Simulation summary

| Compound | Space group | Case | Theory | Result |
|---|---|---|---|---|
| hexagonal MoNiCu | P-6m2 | (11-20) surface, thickness t = 8.2 Å | DFT (LDA) | mean density of states in a window of roughly ±0.2 eV centred on E_F 1.105 states/eV per atom |
| triclinic ZnIn2VO6 | P1 | neutral vacancy on the In sublattice (site 1 of 2), 30-atom cell, μ_i = μ_i(pure element) | DFT-r2SCAN | ΔE_f 2.7 eV |